Q: What does PBEsol give for tetragonal ScBa2NbO6 (P4/mmm) (biaxially strained by +4.5% in the (001) plane)?
A: The strain along the (001) plane normal is -2.377 %.

Task: estimate the PBE+D3(BJ) result for monoclinic AlPS2Te2 (C2) (biaxially strained by -1.5% in the (001) plane).
Answer: strain along the (001) plane normal 1.589 %

Task: estimate the PBEsol result for sellaite (magnesium fluoride) (biaxially strained by -0.5% in the (001) plane).
Answer: strain along the (001) plane normal 0.326 %

Task: estimate the PBEsol result for monoclinic Ti2NbVO8 (Cm) (biaxially strained by +2% in the (001) plane).
Answer: strain along the (001) plane normal -1.390 %

Task: estimate the PBEsol result for tetragonal TaWC2 (P4/mmm) (biaxially strained by +2.4% in the (001) plane).
Answer: strain along the (001) plane normal -0.752 %

Q: What does PBE give for tetragonal Co10B4CTe (I422) (biaxially strained by -3% in the (001) plane)?
A: The strain along the (001) plane normal is 3.024 %.

Q: What does PBEsol give for tetragonal InLiO (P4/mmm) (biaxially strained by +1% in the (001) plane)?
A: The strain along the (001) plane normal is -0.201 %.

Q: What does rev-vdW-DF2 give for tetragonal CdTeMoO6 (P-42_1m) (biaxially strained by -1.2% in the (001) plane)?
A: The strain along the (001) plane normal is 0.881 %.

Task: estimate the PBEsol result for Ruddlesden-Popper Ba2ZrS4 (biaxially strained by +1% in the (001) plane).
Answer: strain along the (001) plane normal -0.541 %

Q: What does PBEsol give for Sr2HfSnO6 (I4/m) (-1.5% biaxial strain in the (001) plane)?
A: The strain along the (001) plane normal is 0.954 %.

Task: estimate the PBE result for ZrTiO4 (I-4m2) (-0.8% biaxial strain in the (001) plane).
Answer: strain along the (001) plane normal 1.090 %

Q: What does PBE give for IrCoGeSi (P21) (-1.5% biaxial strain in the (001) plane)?
A: The strain along the (001) plane normal is 2.710 %.

Task: estimate the r²SCAN result for tetragonal TaN (tantalum nitride) (I4_1md) (biaxially strained by -2% in the (001) plane).
Answer: strain along the (001) plane normal 0.930 %

Task: estimate the PBEsol result for tetragonal Ti2Ag (I4/mmm) (biaxially strained by +2% in the (001) plane).
Answer: strain along the (001) plane normal -3.016 %

Task: estimate the PBEsol result for tetragonal Pb2ZrTiO6 (PZT 50/50) (P4mm) (biaxially strained by +1.2% in the (001) plane).
Answer: strain along the (001) plane normal -1.761 %

Task: estimate the PBE result for HfZrGe2O8 (I-4) (-0.75% biaxial strain in the (001) plane).
Answer: strain along the (001) plane normal 0.658 %

Q: What does PBE+D3(BJ) give for FeS (P4/nmm) (+1.6% biaxial strain in the (001) plane)?
A: The strain along the (001) plane normal is -2.089 %.

Q: What does PBE give for tetragonal InBSb2 (P-4m2) (biaxially strained by +1% in the (001) plane)?
A: The strain along the (001) plane normal is -0.828 %.

Q: What does PBE give for rutile tin dioxide (P4_2/mnm) (biaxially strained by +1% in the (001) plane)?
A: The strain along the (001) plane normal is -0.657 %.

Q: What does PBEsol give for tetragonal Sr2TiRuO6 (I4/m) (biaxially strained by +1.6% in the (001) plane) (remark: doubtful)?
A: The strain along the (001) plane normal is -0.914 %.

Task: estimate the PBEsol result for tetragonal FePdNi6 (P4/mmm) (biaxially strained by +4.5% in the (001) plane).
Answer: strain along the (001) plane normal -5.676 %

Task: estimate the PBE result for tetragonal K2OsCl5Br (I4mm) (biaxially strained by -1.5% in the (001) plane).
Answer: strain along the (001) plane normal 1.568 %

Q: What does PBEsol give for tetragonal Co2Ag (I4/mmm) (biaxially strained by -1.2% in the (001) plane)?
A: The strain along the (001) plane normal is 1.693 %.

Task: estimate the PBEsol result for chalcopyrite CuGaSe2 (I-42d) (+0.8% biaxial strain in the (001) plane).
Answer: strain along the (001) plane normal -0.967 %